Task: estimate the GGA-PBEsol result for orthorhombic Ag₂CsI₂Br [#63].
Answer: electron effective mass m* 0.29 m_0

Q: What does r²SCAN give for monoclinic Cd₃Mg₃SeSTe₄ [#8] (1/1 superlattice)?
A: The electron effective mass m* is 0.16 m_0.

Q: What does r²SCAN give for monoclinic ordered Hg₀.₅Zn₀.₂₅Cd₀.₂₅S [#8] (1/1 superlattice)?
A: The electron effective mass m* is 0.09 m_0.

Task: estimate the SG4 result for tetragonal MgP₂ [#98].
Answer: electron effective mass m* 0.19 m_0

Task: estimate the GGA-PBEsol result for orthorhombic LiBaAs [#63].
Answer: electron effective mass m* 0.18 m_0

Task: estimate the r²SCAN result for rhombohedral ordered Sn₀.₅Ge₀.₅S₀.₅Te₀.₅ [#160].
Answer: electron effective mass m* 0.23 m_0

Q: What does r²SCAN give for orthorhombic ordered Sn₀.₅Ge₀.₅O₂ [#65]?
A: The electron effective mass m* is 0.22 m_0.

Task: estimate the r²SCAN result for monoclinic Ba₃STeSe [#10] (1/1 superlattice) (remark: doubtful).
Answer: electron effective mass m* 0.41 m_0